When triclinic Na$_3$Fe$_4$O$_8$ (P1, no. 1) (element: Fe) is calculated with r2SCAN, the V$_{zz}$(Fe) is -4.52 10²¹ V/m² and the asymmetry parameter of the electric field gradient at the iron site is 0.72.
When tetragonal CsCo$_2$O$_4$ (I$\bar{4}$, no. 82) is calculated with r²SCAN+U, the volume is 19.6 Å³ per atom.